Computed values

| Formula | Space group | Case | Functional | Remark | Result |
|---|---|---|---|---|---|
| MgBeSe2 | Cm | - | r2SCAN | - | rms displacement along one axis at 0 K (Mg) 0.059 Å; rms displacement along one axis at 0 K (Be) 0.071 Å; rms displacement along one axis at 0 K (Se) 0.043 Å |
| bismuth tellurochloride/tungsten ditelluride van der Waals heterostructure | - | - | r2SCAN+rVV10 with HSE06 band edges | unreliable, as it has next to no gap | electron barrier from the lower sheet into the upper -2.185 eV |
| zinc-blende InAs | F-43m | Bi on In's site | HSE06 | further charges may be stable | transition level above valence band (+2/+1) 0.16 eV; transition level below conduction band (+2/+1) 0.27 eV |
| MgMoTeO6 | P2_12_12 | 300 K | r2SCAN+rVV10 | - | median speed (heat carriers) 2.4 km/s |
| CrSnSeF2 | P4/mmm | - | r2SCAN | - | Curie temperature 289 K; mean field temperature 379 K; Curie Weiss temperature 379 K; magnon bandwidth 81 meV; spin wave stiffness 212 meV Å²; exchange stiffness 3.8 pJ/m |
| TiO2 glass | - | nickel at the titanium position (NiTi), site-averaged | HSE06 | this method missed its lab check; a learned potential made the glass; only 2 of 6 sites gave a value | vertical level above valence band (charge -1 to 0) 0.14 eV; vertical level below conduction band (charge -1 to 0) 4.11 eV |
| CrCo | Pm-3m | - | r2SCAN | - | bulk modulus 233 GPa |
| SrAl2O(BO3)2 | R-3c | at 300 K | r2SCAN | - | lattice thermal conductivity 3.2 W/(m K); isotopically pure lattice thermal conductivity 3.2 W/(m K); lattice thermal conductivity in 100 nm grains 2.9 W/(m K); lattice thermal diffusivity 1.7 mm²/s; heat capacity weighted anharmonic linewidth percent of frequency 2.8 |
| arsenic-tellurium-selenium glass (21 at.% As, 64 at.% Te and 15 at.% Se) | - | - | r2SCAN with HSE06's shift | - | theoretical Tauc gap 0.942 eV; refractive index at 1550 nm 3.696 |
| K2AgF5 | C2/c | - | r2SCAN | - | energy above hull 24 meV/atom |
| FeIr3 | Pmmm | - | r2SCAN with spin–orbit coupling | - | magnetic anisotropy constant 3.42 MJ/m³; magnetic anisotropy energy 1.2 meV per magnetic atom |
| laurionite-type Ba(OH)I | - | oxygen vacancy (VO), at the defect's most favorable μ limit | r2SCAN+rVV10 with HSE06 band edges | - | formation energy with Fermi level at valence band top (charge +1) 0.52 eV |